Simulation summary

α-cristobalite SiO2(101) surface with 4.9 single silanol groups per nm², O atom (in C2H7HfO3Zn; bonded to Zn and Hf; accepting an H bond from O) of the adsorbed product of the step Hf-O-H* + ZnEt2 → Hf-O-ZnEt* + C2H6 (earlier: HfCl4 binds at O-H and loses Cl as HCl, then H2O replaces the grafted group's Cl with OH, releasing HCl (three times)), θ = 0.61 nm⁻² by PBEsol ΔSCF on r2SCAN+rVV10 geometries (remark: not checked against measurements; the product may have lower forms) => O 1s chemical shift referenced to the oxygen atom bonded to 2 H in the free H2O molecule -3.78 eV
orthorhombic HfO2(100) on amorphous SiO2, O atom (bonded to 1 Si at 1.62 Å and 1 Hf at 2.02 Å with an angle of 164°; at the interface) in a stack by r2SCAN ΔSCF on HSE06 geometries (remark: atoms' shifts narrowly missed their lab check; one small model of the interface) => ΔEB(O 1s) relative to the average in the orthorhombic HfO2 interior 0.39 eV